DFT results

Calculations on Ca2VWO6 (space group P21/c) with r2SCAN yield a max. atomic moment of 1.80 μB, a saturation magnetisation μ_0M_s of 0.00 T and a magnetic energy difference ΔE = E_other − EFM (lowest-energy other order) of -87 meV per magnetic atom. With r²SCAN+rVV10, we obtain for Bi4Si3O12 (space group I-43d) an elongation of the Wulff shape of 1, a flatness of the equilibrium crystal shape of 1, a weighted surface energy of the Wulff shape of 1.05 J/m2, an E_f of a 5 nm nanoparticle of -2.111 eV/atom and a Wulff shape sphericity Ψ of 0.948. Calculations on Rb24Pb7GeF48 (space group P1) with HSE06 yield a calculated electronic band gap of 2.10 eV. Calculations on the (110) surface of Hf3Ru4In (space group Im-3m) with the study of adsorption in HSE06+D4 (starting from r²SCAN's structures) yield a HSE06-D4 adsorption energy of CO of -2.929 eV.